HSE12 gives the Ta-Mn-Ru compound Ta$_2$MnRu (No. 225) a bulk modulus of 272 GPa.

EAM (force field) predicts that Ni5PdCu2 (I4/mmm) has a volume of 11.7 Å³ per atom.

HSE predicts that Cs3Rb5Se4 (Pm) has an energy of formation of -1.13 eV per atom.

HSE gives BaPdTe (barium palladium telluride) (No. 63) a calculated band gap of 0.65 eV.

GGA-PBEsol predicts that Na2AgAsO4 (I-4) has a hole mass (harmonic mean over directions) of 2.372 m_e.

mBEEF gives the Ti-Ir-Co-Al compound Ti$_3$Ir$_2$CoAl$_3$ (No. 189) an energy of formation of -0.84 eV per atom.

DFT-LDA predicts that beta-HgS has a highest zone-centre vibration of the computed cell of 280.3 cm⁻¹.

HSE predicts that CsKNa$_2$Te$_2$ (cesium potassium sodium telluride) (No. 164) has a calculated smallest direct gap of 2.811 eV.

GGA-PBEsol gives Zn2ZrO4 (Pbam) a hole mass (harmonic mean over directions) of 1.495 m_e, a shear modulus (Hill average) of 58.35 GPa, a Young's modulus (Hill average) of 156.7 GPa, a Poisson's ratio (Hill average) of 0.343 and a longitudinal speed of sound in a polycrystal of 6.497 km/s.

OFR2 predicts that the Hf-Ti-Pb compound Hf$_3$TiPb$_2$ (No. 42) has a density of states within about 0.2 eV of the Fermi level of 0.438 states/eV per atom.

GGA-PBEsol predicts that CuNbO$_3$ (copper niobium oxide) (No. 12) (-2% equibiaxial strain in (001)) has an energy relative to the unstrained cell of 2.890 meV/atom and a mean in-plane stress, positive in tension of -1.768 GPa.

GGA-PBEsol gives IrPtSn4 (P4/mmm) (-1.6% biaxial strain in the (001) plane) (remark: without LO-TO splitting) a top optical phonon of 185 cm⁻¹.

HSE gives chalcopyrite MgSnP$_2$ a calculated smallest direct gap of 2.138 eV.

GAM predicts that MgZnSe$_2$ (magnesium zinc selenide) (No. 160) has a mean electron mass of 0.14 electron masses.

rVV10 predicts that CaPdZnGe (calcium palladium zinc germanide) (No. 160) has an energy of formation of -0.51 eV per atom.

r²SCAN gives ZrTiNSe (No. 160) (with the lattice vectors of ZrTiCSe) a resistivity times mean free path, ρλ (in the basal plane) of 12.37 10⁻¹⁶ Ω m² and a resistivity times mean free path, ρλ (along c) of 13.21 10⁻¹⁶ Ω m².